RPBE + dilute-defect thermodynamics with r²SCAN vibrations predicts that the nickel self-interstitial ($\mathrm{Ni_{i}}$) in Ni$_{2}$Si in Pnma, no. 62 (Ni-Ni split interstitial at an Ni site, axis close to ⟨001⟩) (remark: not checked against measurements) has a log10 of the equilibrium defect site fraction (per lattice site) at 400 °C, on-stoichiometry of -19.9, a log10 of the equilibrium defect concentration per lattice site at 400 °C with 0.2 at.% excess Ni of -18.6 and a log10 of the equilibrium defect concentration per lattice site at 400 °C with 0.2 at.% excess Si of -23.8.